Simulation summary

Q: What does rev-vdW-DF2//r2SCAN+rVV10 give for the reaction 1/2 O2(g) → O(surface) on clean ZrN(100) surface after uptake of 2.4 O atoms/nm² (A = 0.84 nm² per surface cell) (remark: not checked against measurements; a rebuilt layer, which a real surface needn't reach)?
A: The mean energy of reaction for building up this coverage from zero is -3.35 eV and the coverage-averaged reaction energy, 1.2 nm⁻² → this coverage is -3.38 eV.

Task: estimate the rev-vdW-DF2//r2SCAN+rVV10 result for the reaction H(surface) + 1/2 Br2(g) → Br(surface) + 1/2 H2(g) on Ge(111), H-capped at every top Ge atom, with Br in place of 2.4 H per nm² (A = 1.25 nm² per surface cell) (remark: r2SCAN+rVV10 missed its lab check on metals).
Answer: mean energy of reaction for building up this coverage from zero -1.39 eV